Computed values

r²SCAN predicts that LaSc2Ag2 (P4/mbm) has a field gradient Vzz (La) of 15.1 ×10²¹ V/m², a quadrupole coupling size (La) of 75.2 MHz, a highest NQR line (La) of 16.1 MHz and a field gradient Vzz (Sc) of -2.52 ×10²¹ V/m².
r²SCAN+rVV10 gives TaN(10-10) [P-62m] with a Ru<sub>4</sub>Si<sub>3</sub>(001) overlayer a work of separation of 3.74 J/m², a shortest distance across of 2.08 Å and a contact potential of -0.09 eV.
HSE06 with spin–orbit coupling gives p-type conduction in CdCu<sub>2</sub>SiS<sub>4</sub> (I-42m, #121) a Seebeck coefficient at 600 K (doping 1e+18 per cm³) of 740 μV/K, a Seebeck coefficient at 600 K (doping 1e+19 per cm³) of 542 μV/K, a Seebeck coefficient at 600 K (doping 1e+20 per cm³) of 347 μV/K and a Seebeck coefficient at 600 K (doping 1e+21 per cm³) of 171 μV/K.
r²SCAN gives Ga<sub>4</sub>Pt<sub>3</sub>RuLa<sub>2</sub> (P-4m2, #115) a field gradient's asymmetry (La) of 0.15.
HSE06 gives the point defect V<sub>N</sub> in molybdenum dinitride (P6<sub>3</sub>/mmc, #194) a transition level above valence band (+1/0) of 0.24 eV, a transition level below conduction band (+1/0) of 1.34 eV, a transition level above valence band (0/-1) of 0.54 eV, a transition level below conduction band (0/-1) of 1.04 eV, a transition level above valence band (-1/-2) of 1.32 eV and a transition level below conduction band (-1/-2) of 0.26 eV.
r²SCAN+rVV10 and r²SCAN predicts that Mg4ZnSe5 (R3m) has a hole polaron mass of 2.1 m_e.
HSE06 predicts that Ge vacancy in Cd2GeSiAs4 (I-4) (remark: further charges may be stable) has a transition level above valence band (+2/0) of 0.25 eV and a transition level below conduction band (+2/0) of 0.76 eV.
r²SCAN with HSE06 band edges gives PtTe2 on AlGaSb2(001) (remark: this method failed its lab check) an electron barrier of 0.44 eV and a hole barrier of 0.41 eV.
r²SCAN with HSE06 band edges predicts that the point defect Ni<sub>Nb</sub> in Nb<sub>2</sub>O<sub>14</sub>S<sub>3</sub> (Pna2<sub>1</sub>, #33) (site 4a at 0.12 0.62 0.05, in the growth that favours it most) has a formation energy with Fermi level in mid gap of 3.58 eV.
r²SCAN with spin–orbit coupling predicts that ZnIr<sub>2</sub>Ni<sub>5</sub> (Fmm2, #42) has a magnetic anisotropy constant of 1.39 MJ/m³, a magnetic anisotropy energy of 0.12 meV per magnetic atom, a magnetic anisotropy field of 7.4 T, a magnetic hardness parameter of 2.81 and a bound on the energy product of 44 kJ/m³.
HSE06 with spin–orbit coupling predicts that p-type conduction in rubidium dodecahydro-closo-dodecaborate (Fm-3, #202) (remark: The holes are so heavy that they may hop rather than move in bands, which the calculation assumes) has a highest power factor over relaxation time (300 K) of 6.3 ×10¹⁰ W/(m K² s), a highest power factor over relaxation time (600 K) of 9.2 ×10¹⁰ W/(m K² s) and a highest power factor over relaxation time (900 K) of 13 ×10¹⁰ W/(m K² s).
r²SCAN gives Ba2AgOsO6 (I4/m) a field gradient Vzz (Os) of 22.2 ×10²¹ V/m², a field gradient's asymmetry (Os) of 0.55, a quadrupole coupling size (Os) of 462 MHz and a highest NQR line (Os) of 243 MHz.
r²SCAN predicts that Ga<sub>2</sub>NiMn (P4/mmm, #123) has a universal anisotropy index of 3.1.
r²SCAN gives La5Co2Te (I4/mcm) a mean spins by Hirshfeld partitioning (Co) of 0.68 μB.
r²SCAN with spin–orbit coupling gives MnLa<sub>6</sub>Te<sub>2</sub> (P-62m, #189) a magnetic anisotropy constant of 0.041 MJ/m³ and a magnetic anisotropy energy of 0.074 meV per magnetic atom.
r²SCAN predicts that Ir<sub>2</sub>BaAsP (I4mm, #107) has a field gradient Vzz (Ir) of -5.74 ×10²¹ V/m² and a field gradient's asymmetry (Ir) of 0.61.
r²SCAN+U predicts that V<sub>4</sub>MnO<sub>12</sub> (C2, #5) (at 300 K) has a lattice thermal conductivity of 1.5 W/(m K), an isotopically pure lattice thermal conductivity of 1.5 W/(m K), a lattice thermal conductivity in 100 nm grains of 1.4 W/(m K), a lattice thermal diffusivity of 0.68 mm²/s and a heat capacity weighted anharmonic linewidth percent of frequency of 3.1.
r²SCAN with HSE06 band edges predicts that the point defect Ba<sub>i</sub> in BaPdP<sub>2</sub>O<sub>8</sub> (C2/m, #12) (in equilibrium with the phases into which the crystal would decompose) (remark: further charges may be stable) has a formation energy with Fermi level in mid gap of 3.17 eV.
HSE06 with a spin-orbit shift predicts that monolayer BiITe stacked on monolayer PtSe<sub>2</sub> has a calculated lower sheet's gap of 1.741 eV and a calculated upper sheet's gap of 0.974 eV.
r²SCAN with spin–orbit coupling predicts that gallium(III) sulfide (Cm, #8) has a undoped conductivity over relaxation time (900 K) of 4.2e-05 ×10¹⁸ per Ω m s.
r²SCAN gives Au-197 Moessbauer spectrometry of Ga<sub>2</sub>AuNiSr (P4/nmm, #129) a quadrupole splitting (Au) of -0.44 mm/s, a field gradient Vzz (Au) of -4.19 ×10²¹ V/m² and a field gradient's asymmetry (Au) of 0.00.
HSE06 gives Nb on Ti's site in Cu2TiSe3 (C2/m) (remark: further charges may be stable) a transition level above valence band (+1/0) of 0.38 eV and a transition level below conduction band (+1/0) of 0.46 eV.
r²SCAN gives amorphous Al2O3 on monolayer WSe2 (remark: a learned potential made the glass; this method failed its lab check) an insulator density of 3.015 g/cm³ and an insulator's optical permittivity of 2.713.
r²SCAN+rVV10 predicts that Cs<sub>8</sub>Br<sub>4</sub>Cl<sub>3</sub> (C2/m, #12) has a volume of 48 Å³ per atom.